Calculated properties

InPtPd in No. 12
functional: r2SCAN meta-GGA
volume: 16.6 Å³/atom

tetragonal WB (105) surface
functional: r2SCAN meta-GGA
work function: 4.96 eV

Pt3Hf in No. 166
functional: r2SCAN meta-GGA
magnetic moment: 0.00 μB/atom

Bi5VO8(AsO4)2 in P2
functional: r2SCAN+rVV10
formation energy: -1.55 eV/atom

PdNdAs (10-12) surface in No. 194
functional: r2SCAN meta-GGA
surface energy: 1.04 J/m2

CsYAu4 in P6/mmm, (0001) surface, another cut
functional: r2SCAN meta-GGA
surface energy: 0.47 J/m2

B2 TcTi (110) surface
functional: DFT (PBE)
surface energy: 2.45 J/m2

ThNBr in No. 129
functional: r2SCAN meta-GGA
formation energy: -2.24 eV/atom

MnK3O4 in No. 121
functional: r2SCAN+U
density: 2.69 g/cm³
energy above competing phases: 67 meV/atom
measured: MnK3O4 (phase not stated): density 2.78 g/cm³

WLaN3 (110) surface in No. 33
functional: r2SCAN+rVV10
remark: may be polar
surface energy: 1.90 J/m2

⅔ H + ⅓ OH on diamond (111) at −2% strain
functional: HSE06 hybrid DFT
ionisation potential: 4.30 eV

niobium-doped WSe2 with a dopant concentration of 10^19 cm⁻³, annealed at 425 °C after growth at 1000 °C, an anion share of 0.3 and a hydrogen partial pressure of 10^−3.5 bar
functional: r2SCAN
remark: in holes, at the solubility limit
log10 of the doping limit per cm³: 21.02

hexagonal delafossite CuYO2
functional: r2SCAN meta-GGA
formation energy: -2.59 eV/atom

4H-SiC, doped with 10^17.8 cm⁻³ Al, grown at 1875 °C with anion share 1 and 10^−1.7 bar of hydrogen
functional: HSE06 defect energies in mass action
remark: hydrogen from H2 or its compound with the anion, whichever gives it the lower chemical potential
log10 of the holes per cm³: 16.91
log10 of the compensating charge per cm³: 12.85
supersaturation: -1.55 eV

ThH2P2O6 in No. 164
functional: DD-r2SCANH with spin-orbit coupling
calculated band gap: 9.04 eV

AlKTe2 in No. 15
functional: HSE06 hybrid DFT
calculated least direct gap: 2.84 eV

rhombohedral perovskite NbKO3
functional: the study of doping limits (r2SCAN, against HSE06's band edges)
p-type doping limit above the valence-band top: 1.16 eV
n-type doping limit below the conduction-band bottom: -0.81 eV

LiTaN2 in R-3m
functional: r2SCAN meta-GGA
magnetic moment: 0.00 μB/atom

LaHSe in No. 194
functional: HSE06 hybrid DFT
calculated band gap: 2.93 eV

GaAs:Zn (N_Zn = 10^18.1 cm⁻³, T_growth = 675 °C, anion share = 0.5)
functional: r2SCAN
remark: an upper limit
log10 of the compensating charge per cm³: 12

LaSi2 (11-21) surface in No. 191
functional: DFT (PBE)
work function: 3.21 eV

Ir Σ5(210) grain boundary co-doped with B and Hf
functional: DFT (PBE)
work of separation: 4.77 J/m²
segregation energy: -1.56 eV per solute
embrittling potency: -0.146 eV per solute
segregation energy of the least bound solute: -1.66 eV

negatively charged NV center in diamond at a strain of (+2%, +2%, −1%)
functional: PBE spin-spin tensor
zero-field splitting D: 2647 MHz
rhombic splitting E: 0.837 MHz

CdNa2O2 in No. 139
functional: r2SCAN+rVV10
magnetic moment: 0.00 μB/atom